Simulation summary

crystal & symmetry & theory & remark & result \\
\hline
RhSnTe & P21/c & HSE06+SOC & - & number density of carriers of each sign without doping at 300 K 6.4e+14 per cm³; number density of carriers of each sign without doping at 600 K 3.8e+17 per cm³; number density of carriers of each sign without doping at 900 K 5.2e+18 per cm³ \\
Al2SiO & I-42d & r2SCAN+SOC & The undoped crystal's own electrons and holes change the coefficient by 10 μV/K or more up to 10²⁰ per cm³ at 300 K, up to 10²¹ at 600 K and up to 10²¹ at 900 K, and the second set's often at heavier doping and lower temperature too. Those values hang on the overlap, and on giving electrons and holes the same relaxation time. r2SCAN can close a real gap. HSE06 gives these bands no gap & number density of carriers of each sign without doping at 300 K 1.9e+20 per cm³; number density of carriers of each sign without doping at 600 K 2.1e+20 per cm³; number density of carriers of each sign without doping at 900 K 2.5e+20 per cm³ \\
AgInS2 & R-3m & r2SCAN+SOC & The undoped crystal's own electrons and holes change the coefficient by 10 μV/K or more up to 10¹⁹ per cm³ at 600 K and up to 10²⁰ at 900 K, and the second set's often at heavier doping and lower temperature too. Those values, of which some even have their sign reversed, hang on the gap, and on giving electrons and holes the same relaxation time. r2SCAN usually makes a gap too narrow. HSE06 gives these bands a gap of 0.90 eV & number density of carriers of each sign without doping at 300 K 4.1e+16 per cm³; number density of carriers of each sign without doping at 600 K 4.5e+18 per cm³; number density of carriers of each sign without doping at 900 K 2.6e+19 per cm³ \\
AgZn2GaTe4 & I-42m & r2SCAN+SOC & - & number density of carriers of each sign without doping at 600 K 3.8e+14 per cm³; number density of carriers of each sign without doping at 900 K 2.6e+16 per cm³ \\
Bi3O2S3 & I4/mmm & r2SCAN+SOC & The undoped crystal's own electrons and holes change the coefficient by 10 μV/K or more up to 10¹⁹ per cm³ at 300 K, up to 10²⁰ at 600 K and up to 10²¹ at 900 K, and the second set's often at heavier doping and lower temperature too. Those values, of which some even have their sign reversed, hang on the gap, and on giving electrons and holes the same relaxation time. r2SCAN usually makes a gap too narrow. HSE06 gives these bands a gap of 0.36 eV & number density of carriers of each sign without doping at 300 K 5e+18 per cm³; number density of carriers of each sign without doping at 600 K 3.3e+19 per cm³; number density of carriers of each sign without doping at 900 K 7.5e+19 per cm³ \\
Pd5ZnSe & P4/mmm & HSE06+SOC & - & number density of carriers of each sign without doping at 300 K 1.2e+21 per cm³; number density of carriers of each sign without doping at 600 K 1.3e+21 per cm³; number density of carriers of each sign without doping at 900 K 1.4e+21 per cm³ \\
Y6NiBr10 & P-1 & r2SCAN+SOC & The undoped crystal's own electrons and holes change the coefficient by 10 μV/K or more up to 10¹⁹ per cm³ at 600 K and up to 10²⁰ at 900 K, and the second set's often at heavier doping and lower temperature too. Those values, of which some even have their sign reversed, hang on the gap, and on giving electrons and holes the same relaxation time. r2SCAN usually makes a gap too narrow. HSE06 gives these bands a gap of 0.86 eV & number density of carriers of each sign without doping at 300 K 7.7e+14 per cm³; number density of carriers of each sign without doping at 600 K 8.4e+17 per cm³; number density of carriers of each sign without doping at 900 K 1.2e+19 per cm³ \\
Ga5As2PS3 & Pmm2 & r2SCAN+SOC & - & number density of carriers of each sign without doping at 900 K 2.5e+15 per cm³ \\
Bi2Ge2Se5 & P-3m1 & HSE06+SOC & - & number density of carriers of each sign without doping at 300 K 1.9e+15 per cm³; number density of carriers of each sign without doping at 600 K 5.2e+17 per cm³; number density of carriers of each sign without doping at 900 K 5.3e+18 per cm³ \\
Ba2Ca2As2O & I4/mmm & HSE06+SOC & - & number density of carriers of each sign without doping at 600 K 1.5e+15 per cm³; number density of carriers of each sign without doping at 900 K 7.6e+16 per cm³ \\
SrTeSe2 & Pm & r2SCAN+SOC & The undoped crystal's own electrons and holes change the coefficient by 10 μV/K or more up to 10¹⁸ per cm³ at 600 K and up to 10¹⁹ at 900 K, and the second set's often at heavier doping and lower temperature too. Those values, of which some even have their sign reversed, hang on the gap, and on giving electrons and holes the same relaxation time. r2SCAN usually makes a gap too narrow. HSE06 gives these bands a gap of 0.78 eV & number density of carriers of each sign without doping at 300 K 6.6e+14 per cm³; number density of carriers of each sign without doping at 600 K 2.6e+17 per cm³; number density of carriers of each sign without doping at 900 K 3.2e+18 per cm³ \\
InSbSe & Pm & r2SCAN+SOC & The undoped crystal's own electrons and holes change the coefficient by 10 μV/K or more up to 10¹⁸ per cm³ at 900 K, and the second set's often at heavier doping and lower temperature too. Those values hang on the gap, and on giving electrons and holes the same relaxation time. r2SCAN usually makes a gap too narrow. HSE06 gives these bands a gap of 1.30 eV & number density of carriers of each sign without doping at 600 K 1.7e+15 per cm³; number density of carriers of each sign without doping at 900 K 9.5e+16 per cm³ \\
YInS2 & R3m & HSE06+SOC & - & number density of carriers of each sign without doping at 900 K 1.1e+16 per cm³ \\
Cu4SnP10 & R3m & r2SCAN+SOC & The undoped crystal's own electrons and holes change the coefficient by 10 μV/K or more up to 10¹⁸ per cm³ at 600 K and up to 10¹⁹ at 900 K, and the second set's often at heavier doping and lower temperature too. Those values, of which some even have their sign reversed, hang on the gap, and on giving electrons and holes the same relaxation time. r2SCAN usually makes a gap too narrow. HSE06 gives these bands a gap of 1.04 eV & number density of carriers of each sign without doping at 300 K 5.6e+13 per cm³; number density of carriers of each sign without doping at 600 K 1e+17 per cm³; number density of carriers of each sign without doping at 900 K 2e+18 per cm³ \\
RbCd4As3 & R-3m & r2SCAN+SOC & The undoped crystal's own electrons and holes change the coefficient by 10 μV/K or more up to 10¹⁹ per cm³ at 300 K, up to 10²⁰ at 600 K and up to 10²⁰ at 900 K, and the second set's often at heavier doping and lower temperature too. Those values, of which some even have their sign reversed, hang on the gap, and on giving electrons and holes the same relaxation time. r2SCAN usually makes a gap too narrow & number density of carriers of each sign without doping at 300 K 5.1e+18 per cm³; number density of carriers of each sign without doping at 600 K 1.6e+19 per cm³; number density of carriers of each sign without doping at 900 K 3.1e+19 per cm³ \\
SrCaMg2Sn2 & P3m1 & HSE06+SOC & - & number density of carriers of each sign without doping at 300 K 1.6e+20 per cm³; number density of carriers of each sign without doping at 600 K 1.8e+20 per cm³; number density of carriers of each sign without doping at 900 K 2.1e+20 per cm³ \\
Ge4Se3S & P-1 & HSE06+SOC & - & number density of carriers of each sign without doping at 900 K 2.2e+16 per cm³ \\
InAlAs2 & R3m & r2SCAN+SOC & - & number density of carriers of each sign without doping at 600 K 3.9e+14 per cm³; number density of carriers of each sign without doping at 900 K 2.7e+16 per cm³ \\
Ag2HgGeTeS3 & Cm & HSE06+SOC & - & number density of carriers of each sign without doping at 600 K 1.2e+16 per cm³; number density of carriers of each sign without doping at 900 K 3.2e+17 per cm³ \\
AgSnSeF & P4/nmm & HSE06+SOC & - & number density of carriers of each sign without doping at 900 K 1.8e+16 per cm³ \\
DyNiSb & F-43m & r2SCAN+SOC & The undoped crystal's own electrons and holes change the coefficient by 10 μV/K or more up to 10¹⁹ per cm³ at 600 K and up to 10²⁰ at 900 K, and the second set's often at heavier doping and lower temperature too. Those values hang on the gap, and on giving electrons and holes the same relaxation time. In the DFT code and without spin-orbit coupling, HSE06 gives these bands a gap of 0.45 eV & number density of carriers of each sign without doping at 300 K 1.8e+16 per cm³; number density of carriers of each sign without doping at 600 K 2.6e+18 per cm³; number density of carriers of each sign without doping at 900 K 1.7e+19 per cm³ \\
rhenium ditelluride (ReTe2) & P-1 & HSE06+SOC & - & number density of carriers of each sign without doping at 600 K 7.4e+16 per cm³; number density of carriers of each sign without doping at 900 K 2e+18 per cm³ \\
monoclinic arsenic(III) selenide & - & r2SCAN+SOC & - & number density of carriers of each sign without doping at 900 K 3.1e+16 per cm³ \\
Ag2InGaTe4 & I-4 & HSE06+SOC & - & number density of carriers of each sign without doping at 600 K 1e+15 per cm³; number density of carriers of each sign without doping at 900 K 4.5e+16 per cm³ \\
PtSe & P4_2/mmc & r2SCAN+SOC & The undoped crystal's own electrons and holes change the coefficient by 10 μV/K or more up to 10¹⁸ per cm³ at 300 K, up to 10¹⁹ at 600 K and up to 10²⁰ at 900 K, and the second set's often at heavier doping and lower temperature too. Those values hang on the gap, and on giving electrons and holes the same relaxation time. r2SCAN usually makes a gap too narrow. HSE06 gives these bands a gap of 1.07 eV & number density of carriers of each sign without doping at 300 K 1.8e+17 per cm³; number density of carriers of each sign without doping at 600 K 8.8e+18 per cm³; number density of carriers of each sign without doping at 900 K 4.1e+19 per cm³ \\
Y2AgP2O & C2/m & r2SCAN+SOC & The undoped crystal's own electrons and holes change the coefficient by 10 μV/K or more up to 10¹⁹ per cm³ at 300 K, up to 10²⁰ at 600 K and up to 10²⁰ at 900 K, and the second set's often at heavier doping and lower temperature too. Those values, of which some even have their sign reversed, hang on the gap, and on giving electrons and holes the same relaxation time. r2SCAN usually makes a gap too narrow. HSE06 gives these bands a gap of 0.35 eV & number density of carriers of each sign without doping at 300 K 1.9e+18 per cm³; number density of carriers of each sign without doping at 600 K 1.8e+19 per cm³; number density of carriers of each sign without doping at 900 K 4.9e+19 per cm³ \\
Ag3Sn2Ge3P6 & I-43m & r2SCAN+SOC & The undoped crystal's own electrons and holes change the coefficient by 10 μV/K or more up to 10¹⁸ per cm³ at 300 K, up to 10²⁰ at 600 K and up to 10²⁰ at 900 K, and the second set's often at heavier doping and lower temperature too. Those values, of which some even have their sign reversed, hang on the gap, and on giving electrons and holes the same relaxation time. r2SCAN usually makes a gap too narrow. HSE06 gives these bands a gap of 0.49 eV & number density of carriers of each sign without doping at 300 K 1.3e+17 per cm³; number density of carriers of each sign without doping at 600 K 7.4e+18 per cm³; number density of carriers of each sign without doping at 900 K 3.6e+19 per cm³ \\
CdZnTeSe & Cc & HSE06+SOC & - & number density of carriers of each sign without doping at 900 K 7.4e+14 per cm³ \\
W2NiB2 & Immm & HSE06+SOC & - & number density of carriers of each sign without doping at 300 K 1.9e+20 per cm³; number density of carriers of each sign without doping at 600 K 3.3e+20 per cm³; number density of carriers of each sign without doping at 900 K 5.4e+20 per cm³ \\
Nb3Sb2Te5 & I-43m & HSE06+SOC & - & number density of carriers of each sign without doping at 600 K 2.6e+15 per cm³; number density of carriers of each sign without doping at 900 K 2.5e+17 per cm³ \\
MgHg2CdS4 & I-42m & r2SCAN+SOC & The undoped crystal's own electrons and holes change the coefficient by 10 μV/K or more up to 10¹⁸ per cm³ at 900 K, and the second set's often at heavier doping and lower temperature too. Those values hang on the gap, and on giving electrons and holes the same relaxation time. r2SCAN usually makes a gap too narrow. HSE06 gives these bands a gap of 1.74 eV & number density of carriers of each sign without doping at 600 K 4.4e+14 per cm³; number density of carriers of each sign without doping at 900 K 3.7e+16 per cm³ \\
Pt5PbSi & P4/mmm & r2SCAN+SOC & The undoped crystal's own electrons and holes change the coefficient by 10 μV/K or more up to 10²¹ per cm³ at 300 K, up to 10²¹ at 600 K and up to 10²¹ at 900 K, and the second set's often at heavier doping and lower temperature too. Those values, of which some even have their sign reversed, hang on the overlap, and on giving electrons and holes the same relaxation time. HSE06 gives these bands no gap & number density of carriers of each sign without doping at 300 K 1.1e+21 per cm³; number density of carriers of each sign without doping at 600 K 1.1e+21 per cm³; number density of carriers of each sign without doping at 900 K 1.2e+21 per cm³ \\